Simulation summary

Ba3In2O6 (space group I4/mmm) by r²SCANh => ΔHf -2.4 eV/atom
cubic In4SbAs3 (space group P-43m), temperature: 300, mass of: Sb, mass: 74.9 by Boltzmann equation in r²SCAN+rVV10, with Sb's mass set to 74.9 => mean fractional linewidth ⟨Γ/ω⟩ at T = 300 K from the phonon BTE (r2SCAN, one element assigned a different mass) 0.96 %, relative coherence contribution to the lattice thermal conductivity at 300 K (BTE, r2SCAN, one element's mass changed) 0.88 %, four-phonon scattering fraction for heat-carrying modes at 300 K from the Boltzmann transport equation with r2SCAN and an altered atomic mass for one element 27.4 %, phonon mean free path at 50% cumulative lattice thermal conductivity at 300 K (BTE, r2SCAN, one element's mass changed) 299.7 nm
trigonal Ho3N2Se (space group P-3m1), spin-orbit: if heavy by anisotropic Eliashberg theory in r²SCAN => Tc (anisotropic Eliashberg, r2SCAN, any SOC correction included) 0.0 K
half-Heusler MgCuSb by r²SCAN, from the Fermi surface => direction-averaged plasma frequency 2.22 eV
monoclinic Hf2Ti3C4 (space group C2/m) by DFT (r2SCAN) => ΔHf -0.9 eV/atom
monoclinic Fe5Pd7 (space group C2/m) by PBEsol, at 300 K with vibrations => PBEsol volume at 300 K including vibrational effects 13.66 A^3/atom
tetragonal Fe3AlSi2 (space group P4/mmm) by DFT (r2SCAN) => magnetic moment 0.0 Bohr magnetons per atom
Sc8C3N (space group R-3m) by r²SCAN, from the optical spectrum => Drude plasma frequency 2.29 eV